{"formula": "wurtzite AlN", "sg": "P63mc", "case": "(10-10) surface, 13.5 Å film", "xc": "HSE06@PBE", "ionisation energy [eV]": 6.55, "expt.": "AlN (P63mc): ionisation energy = 9.5 eV (air-exposed epitaxial film, unchanged after sputter and anneal, synchrotron ARUPS)"}
{"formula": "Ge2Sb4SeTe7", "sg": "Cm", "case": "sheet, 1 layer", "xc": "rVV10", "remark": "doubtful", "ionisation energy [eV]": 5.30}
{"formula": "ZrHf2S6", "sg": "C2/m, monoclinic", "case": "2D slab, 1 ML", "xc": "DFT (PBE)", "ionisation energy [eV]": 6.63}
{"formula": "(11-20)-oriented CsBrF6 surface", "sg": "R-3, rhombohedral", "case": "t_film = 11.9 Å", "xc": "HSE06@PBE", "ionisation energy [eV]": 9.12}
{"formula": "TiSnS4", "sg": "Imma", "case": "(110) surface, 7.5 Å film", "xc": "DFT-LDA", "ionisation energy [eV]": 6.28}
{"formula": "TiAsCl", "sg": "P3m1, trigonal", "case": "2D slab, 1 ML", "xc": "HSEsol", "remark": "doubtful", "ionisation energy [eV]": 5.41}
{"formula": "(11-20)-oriented YNaF4 surface", "sg": "R-3m, rhombohedral", "case": "t_film = 7.7 Å", "xc": "vdW-DF", "ionisation energy [eV]": 7.68}
{"formula": "(11-20)-oriented hexagonal Y2O3 surface", "sg": "P-3m1, trigonal", "case": "t_film = 7.3 Å", "xc": "revTPSS", "ionisation energy [eV]": 4.28}
{"formula": "Si3N4", "case": "(0001) film, about 7 Å thick, with P for the outermost N", "xc": "DFT-LDA", "ionisation energy [eV]": 5.83}
{"formula": "(11-20)-oriented Zn2AsBr surface", "sg": "R3m, rhombohedral", "case": "t_film = 4.0 Å", "xc": "r2SCAN+rVV10", "ionisation energy [eV]": 5.97}
{"formula": "(110)-oriented ordered Ge0.5Si0.5O2 surface", "sg": "C222_1, orthorhombic", "case": "t_film = 5.0 Å", "xc": "DFT (PBEsol)", "ionisation energy [eV]": 8.48}
{"formula": "4H-SnS2", "case": "2D slab, 2-layer-thick film", "xc": "r2SCAN+D3(BJ)", "ionisation energy [eV]": 7.04, "expt.": "SnS2 (P-3m1): ionisation energy = 6.44 eV (single crystal, 300 K, slight surface contamination, possible band bending, XPS)"}
{"formula": "InGaAs2", "sg": "Pmn21", "case": "(100) surface, 4.2 Å film", "xc": "DFT (PBEsol)", "ionisation energy [eV]": 5.20}
{"formula": "GeSi2", "sg": "P3m1", "case": "(11-20) surface, 7.9 Å film, hydrogen-capped", "xc": "r2SCAN meta-GGA", "ionisation energy [eV]": 4.82}
{"formula": "BN", "case": "point defect Al_B in a sheet, site fraction 1/16", "xc": "RPBE", "remark": "doubtful", "ionisation energy [eV]": 5.82}
{"formula": "rock-salt RbCl", "sg": "Fm-3m", "case": "(001) surface, 6.5 Å film", "xc": "vdW-DF-cx", "ionisation energy [eV]": 5.81}